Calculated properties

Crystal  System  Theory  Remark  Gibbs energy of the product complex relative to the separated reactants (25 °C) [kJ/mol]
the aqueous cleavage of the Si-O bond of SiF3-OSi(OH)3 (a cluster model of SiO2) by NH2O⁻  3 further explicit waters, etchant at 1 mol/L, associative path  PBE0-D3(BJ)/SMD//B3LYP-D4  this method missed its lab check  -77.6
the aqueous cleavage of the Si-O bond of Si(OSiH3)2(OH)-OH (a cluster model of SiO2) by HF  3 further explicit waters, etchant at 1 mol/L, associative path  DLPNO-CCSD(T)/CBS//B3LYP-D4 plus ωB97M-V/SMD solvation  this method missed its lab check  4.9
aqueous Si-O scission with H<sub>3</sub>PO<sub>4</sub> as the etching species (Si(OSiH<sub>3</sub>)<sub>3</sub>-OH cluster for SiO<sub>2</sub>)  plus 3 explicit H2O, etchant conc. 1 M, proceeding associatively  LC-ωPBE-D3(BJ)/SMD//B3LYP-D4  this method missed its lab check  10.2
splitting of the Si(OH)F-Si bond by HF<sub>2</sub>⁻ at a (100)-type edge atom of a water-solvated ten-atom silicon cage with dangling bonds saturated by hydrogen  plus 3 explicit H2O, etchant conc. 1 M, proceeding associatively  LC-ωPBE-D3(BJ)/SMD//B3LYP-D4  this method missed its lab check  -82.4
Si-O bond breaking by H2O, with assistance from H<sub>2</sub>SO<sub>4</sub>, in the water-solvated Si(OSiH<sub>3</sub>)<sub>2</sub>F-OSiH<sub>3</sub> cluster model of SiO<sub>2</sub>  3 additional explicit water molecules, 1 M preassociated etchant, associative pathway  ωB97M-V/C-PCM//B3LYP-D4  this method missed its lab check  47.0
aqueous cleavage of the B-N bond of B(OH)2-NHB(NH2)2 (a cluster model of boron nitride) by HF with H3O⁺  3 additional explicit water molecules, 1 M preassociated etchant, associative pathway  ωB97M-V/C-PCM//B3LYP-D4  this method missed its lab check  -56.3
aqueous reaction of H<sub>3</sub>PO<sub>4</sub> with SiF<sub>3</sub>–N(SiH<sub>3</sub>)<sub>2</sub> (a molecular model of silicon nitride) to cleave the Si–N linkage  plus 3 explicit H2O, etchant conc. 1 M, proceeding associatively  ωB97M-V/SMD//B3LYP-D4  this method missed its lab check  -11.8
the aqueous cleavage of the Si-N bond of Si(NHSiH3)2F-NHSiH3 (a cluster model of silicon nitride) by HF2⁻ with NH4⁺  3 further explicit waters, etchant at 1 mol/L, its parts already together, associative path  LC-ωPBE-D3(BJ)/SMD//B3LYP-D4  this method missed its lab check  -29.8
acid hydrolysis of the Si–N bond in the SiCN cluster model Si(NH<sub>2</sub>)<sub>3</sub>-N(CH<sub>3</sub>)<sub>2</sub> by aqueous H<sub>3</sub>O⁺  plus 3 explicit H2O, etchant conc. 1 M, proceeding associatively  ωB97M-V/SMD//B3LYP-D4  this method missed its lab check  -145.2
reaction in which water breaks the Si-Cl bond of aqueous SiCl<sub>3</sub>-Cl  extra explicit H2O: 3, medium: pure water, mechanism: associative  PBE0-D3(BJ)/SMD//B3LYP-D4  this method missed its lab check  -36.8
aqueous reaction of H<sub>3</sub>PO<sub>4</sub> with Si(NH<sub>2</sub>)<sub>3</sub>–NHSi(NH<sub>2</sub>)<sub>3</sub> (a molecular model of silicon nitride) to cleave the Si–N linkage  plus 3 explicit H2O, etchant conc. 1 M, proceeding associatively  ωB97M-V/SMD//B3LYP-D4  this method missed its lab check  -105.7
the aqueous cleavage of the Si-O bond of Si(CH2Cl)(OH)2-OSiH3 (a cluster model of a low-k film or a silane's monolayer) by HF with H3O⁺  3 further explicit waters, etchant at 1 mol/L, its parts already together, associative path  r²SCAN-D4/SMD//B3LYP-D4  this method missed its lab check  13.5
aqueous cleavage of the Al-O bond of Al(OH)2(H2O)-OSi(OH)3 (a cluster model of a silicate of Al) by HO2⁻ (keeping its O-O bond)  explicit solvation by 3 further H2O, 1 mol dm⁻³ etchant, mechanism in which the metal first coordinates the new ligand  ωB97M-V/C-PCM//B3LYP-D4  this method missed its lab check; includes the metal's uptake of water; the metal may hold too few waters; forms with a further bridge, which can be much lower, were left out  -54.5
Si–Ge bond cleavage by aqueous HF<sub>2</sub>⁻ in Si(OSiH<sub>3</sub>)<sub>2</sub>(GeH<sub>3</sub>)-GeH<sub>3</sub> (a cluster model of SiGe beneath its native oxide)  plus 3 explicit H2O, etchant conc. 1 M, proceeding associatively  r²SCAN-D4/SMD//B3LYP-D4  this method missed its lab check  -96.4
aqueous-phase attack of the OH⁻ ion that cleaves the Si–N bond of Si(OH)<sub>3</sub>-NH<sub>2</sub> (a cluster representing silicon nitride)  1 further explicit water, etchant at 1 mol/L, associative path  DLPNO-CCSD(T)/CBS//B3LYP-D4 plus ωB97M-V/SMD solvation  this method missed its lab check; with so few waters the separated reactants lie too high, so the etchant seems too reactive  -66.5
F⁻-induced Si–N bond scission in Si(NHSiH<sub>3</sub>)<sub>2</sub>(NH<sub>2</sub>)-NHSiH<sub>3</sub> (a cluster representing silicon nitride) in water  plus 3 explicit H2O, etchant conc. 1 M, proceeding associatively  PBE0-D3(BJ)/SMD//B3LYP-D4  this method missed its lab check  8.5